Calculated properties

1. Sc7P3 [No. 186]: DFT (PBEsol) E_f -1.02 eV atom⁻¹